Task: estimate the r2SCAN meta-GGA result for amorphous Ni67Ca16P12W5 (remark: a learned potential made the glass; this method failed its lab check).
Answer: total thermal conductivity κ$_{tot}$ at 100 K 1.74 W/m-K, total thermal conductivity κ$_{tot}$ at 150 K 2.48 W/m-K, total thermal conductivity κ$_{tot}$ at 200 K 3.19 W/m-K, total thermal conductivity κ$_{tot}$ at 250 K 3.88 W/m-K, total thermal conductivity κ$_{tot}$ at 400 K 5.93 W/m-K and total thermal conductivity κ$_{tot}$ at 500 K 7.28 W/m-K

Q: What does r2SCAN meta-GGA give for Ni$_{0.5}$W$_{0.17}$Ta$_{0.08}$B$_{0.25}$ amorphous alloy (remark: a learned potential made the glass; this method failed its lab check)?
A: The total thermal conductivity κ$_{tot}$ at 600 K is 9.42 W/m-K.

Task: estimate the r2SCAN meta-GGA result for W$_{0.51}$Ti$_{0.49}$ amorphous alloy (remark: a learned potential made the glass; some cells are partly ordered; this method failed its lab check).
Answer: total thermal conductivity κ$_{tot}$ at 100 K 2.00 W/m-K, total thermal conductivity κ$_{tot}$ at 150 K 2.85 W/m-K, total thermal conductivity κ$_{tot}$ at 200 K 3.68 W/m-K, total thermal conductivity κ$_{tot}$ at 250 K 4.50 W/m-K, total thermal conductivity κ$_{tot}$ at 400 K 7.00 W/m-K and total thermal conductivity κ$_{tot}$ at 500 K 8.69 W/m-K

Task: estimate the r2SCAN meta-GGA result for Mo$_{0.58}$Ti$_{0.16}$Al$_{0.14}$Nb$_{0.12}$ amorphous alloy (remark: a learned potential made the glass; some cells are partly ordered; this method failed its lab check).
Answer: total thermal conductivity κ$_{tot}$ at 100 K 2.35 W/m-K, total thermal conductivity κ$_{tot}$ at 150 K 3.36 W/m-K, total thermal conductivity κ$_{tot}$ at 200 K 4.32 W/m-K, total thermal conductivity κ$_{tot}$ at 250 K 5.27 W/m-K, total thermal conductivity κ$_{tot}$ at 400 K 8.10 W/m-K and total thermal conductivity κ$_{tot}$ at 500 K 10.0 W/m-K